Computed values

orthorhombic RuICl2 (space group Cmcm, no. 63) by r²SCAN+rVV10 → net moment 0.07 μB per atom
orthorhombic Cs3SbO4 (space group Pnma, no. 62) by HSE → calculated least direct gap 4.65 eV, calculated band gap with spin-orbit coupling 4.64 eV, calculated least direct gap with spin-orbit coupling 4.64 eV